DFT results

Task: estimate the HSE06+D3(BJ) result for S_O near the a-HfO$_2$/monolayer MoS$_2$ interface (1.4 Å into the amorphous HfO2 from interface 2, at a site bonded to 4 Hf) (remark: one site in one model; a metastable level; includes a wider rearrangement of the stack; not converged with the cell's size; this method missed its lab check).
Answer: E$_t$ − E$_V$ (+2/+1, ML MoS$_2$) 2.07 eV, E$_C$ − ε(+2/+1) for monolayer MoS$_2$ 0.05 eV, (+2/+1) charge transition level above the a-HfO$_2$ VBM 2.97 eV and E$_C$ − E$_t$ (+2/+1, a-HfO$_2$) 2.59 eV

Task: estimate the HSE06+D3(BJ) result for a vacant O site near the amorphous Al$_2$O$_3$/monolayer MoS$_2$ interface (3.7 Å into the amorphous Al2O3 from interface 1, at a site bonded to 3 Al) (remark: one site in one model; one charge is only metastable; includes a wider rearrangement of the stack; the defect moves or rebonds away from this site; not converged with the cell's size; a lower structure may be missing; this method missed its lab check).
Answer: E$_t$ − E$_V$ (+2/+1, ML MoS$_2$) 3.81 eV, E$_C$ − ε(+2/+1) for monolayer MoS$_2$ -1.69 eV, (+2/+1) charge transition level above the a-Al$_2$O$_3$ VBM 4.52 eV, E$_C$ − E$_t$ (+2/+1, a-Al$_2$O$_3$) 0.92 eV, E$_t$ − E$_V$ (+2/0, ML MoS$_2$) 3.16 eV and E$_C$ − ε(+2/0) for monolayer MoS$_2$ -1.04 eV